Computed values

compound  symmetry  theory  result
MoHgBa2O6  I4/m  r2SCANh, of the electrons alone, at long wavelengths  linear birefringence 0.009; refr. index 2.266
HfTa2N2  R-3m  DFT-r2SCAN  theoretical density 14.92 g/cm^3; decomposition energy (negative if stable) 100 meV/atom; cohesive energy Ec 7.66 eV per atom; electronic DOS g(EF) 0.37 per eV per atom
ThOs2  P63/mmc  DFT-r2SCAN  theoretical density 17.85 g/cm^3; decomposition energy (negative if stable) -54 meV/atom; cohesive energy Ec 7.65 eV per atom; electronic DOS g(EF) 0.86 per eV per atom
TiCdCs2O4  I-4  DFT-r2SCAN  electronic contribution to the dielectric constant from r2SCAN 3.39
sodium tetrafluoroberyllate  Ama2  r2SCAN, of the electrons alone, at long wavelengths  linear birefringence 0.004; refr. index 1.341
FeMn2C (1 0 1) surface  P2_1/c  DFT-r2SCAN  E_vac − EF 4.2 eV
Y3SbTe2  Immm  r2SCAN+rVV10  bulk modulus B 66 GPa
ZrPdPt2  Cmcm  DFT-r2SCAN  average volume per atom 16 A^3/atom